With Boltzmann equation in r²SCAN, with Bi's mass set to 74.9, we obtain for AcBi in Fm-3m (temperature: 300, mass of: Bi, mass: 74.9) (remark: without scattering by electrons; metallic, and in good metals electrons carry most of the heat; the lattice part leaves out scattering by electrons, so may be too high) a c-axis lattice thermal conductivity at room temperature from the Boltzmann transport equation in r2SCAN with the atomic mass of one element altered of 9.03 W/(m·K).